DFT results

formula, space group, case, theory, remark, result
Heusler ZrAu2In, Fm-3m, "neutral Au vacancy, 32-atom cell", PBEsol, -, density of states within about 0.4 eV of the Fermi level 0.348 states/eV per atom
HfFe4Ge2, P42/mnm, "neutral Fe vacancy, 28-atom cell", r2SCAN, -, density of states within about 0.4 eV of the Fermi level 0.593 states/eV per atom; spin polarisation near the Fermi level -27.17 %; net spin moment of the cell 36.88 μB; largest spin moment on one atom 2.850 μB
monoclinic GeNi₅Pt₃Si₃, "Pm, no. 6", -, optB88-vdW, -, density of states within about 0.4 eV of the Fermi level 0.243 states/eV per atom
monoclinic NbO₄Ti, "Cm, no. 8", "N incorporated on the O sublattice (site 7 of 9), 8.33% N doping", HSE06, doubtful: the result may have an error that comes from the set-up or the analysis, density of states within about 0.4 eV of the Fermi level 0.027 states/eV per atom
monoclinic Al₄Mo₂NbPt₄, "Cm, no. 8", -, vdW-DF3-opt1, "doubtful: the average over energy may be far from the value at the Fermi level itself, and can even change the other way", density of states within about 0.4 eV of the Fermi level 0.600 states/eV per atom
hexagonal B₂Os₃U, "P6/mmm, no. 191", "Ir incorporated on the Os sublattice, 16.7% Ir doping", LDA, -, density of states within about 0.4 eV of the Fermi level 0.888 states/eV per atom; net spin moment of the cell 0.000 μB; largest spin moment on one atom 0.000 μB
monoclinic CaLa₂Mg₅, "C2/m, no. 12", "neutral La on the Ca site, 32 atoms per supercell", HISS, -, density of states within about 0.4 eV of the Fermi level 0.611 states/eV per atom
Mg3Pd4Al2, P-3m1, "neutral Mg vacancy (8-fold site), 36-atom cell", r²SCAN+SOC, -, density of states within about 0.4 eV of the Fermi level 0.374 states/eV per atom